Computed values

According to r²SCAN with spin–orbit coupling, ZrVS4 in C2/m has a magnetic anisotropy constant of 0.24 MJ/m³ and a magnetic anisotropy energy of 0.18 meV per magnetic atom.